- orthorhombic CoCu3 (No. 65): MEAM (force field) (remark: without LO-TO splitting) highest zone-center phonon 232 cm⁻¹
- hexagonal InGaSSe (No. 187): optB88-vdW electron effective mass 0.12 electron masses
- rhombohedral NaSbSe2 (No. 166): HSE06@PBE calculated band gap 1.2 eV; vs expt.: NaSbSe2 (Fm-3m): band gap = 1.3 eV (298 K, approximate)
- orthorhombic HfNbN2 (No. 51): PBE density 11.04 g/cm³, mean distance to the nearest neighbour 2.243 Å
- rhombohedral NaLiTaNbO6 (No. 146), uniaxial strain ∥ [1-100]: -0.5%: PET-MAD-S 1.6 (machine-learned potential) energy relative to the unstrained cell 0.102 meV/atom, uniaxial stress, positive in tension -0.759 GPa
- tetragonal Cu6PbSb (No. 123): PBE volume 15 Å³ per atom
- tetragonal Zr2HfCN2 (No. 139): SevenNet-l3i5 (machine-learned potential) shear modulus (Hill average) 137.9 GPa, Young's modulus (Hill average) 349.5 GPa, elastic constant C11 446.1 GPa, elastic constant C12 203.8 GPa, elastic constant C13 133.0 GPa, elastic constant C33 424.5 GPa
- hexagonal Mo2SSe3 (No. 187): optB88-vdW (remark: doubtful: it includes the strain energy of another functional's geometry) formation energy -0.8 eV per atom
- hexagonal Si3As4 (No. 176): vdW-DF-cx (remark: doubtful: it includes the strain energy of another functional's geometry) formation energy 0.2 eV per atom
- face-centered cubic ruthenium: CHGNet 0.3.0 (machine-learned potential) bulk modulus 284 GPa; vs expt.: Ru (P63/mmc): bulk modulus = 320.8 GPa (298 K, isothermal)
- rhombohedral MgZnSe2 (No. 160), -0.75% (0001) biaxial strain: PET-MAD-S 1.6 (machine-learned potential) energy relative to the unstrained cell 0.877 meV/atom, mean in-plane stress, positive in tension -0.784 GPa
- rhombohedral Cd2SeTe (No. 160), +3% (0001) biaxial strain: PBEsol strain normal to the (0001) plane -2.532 %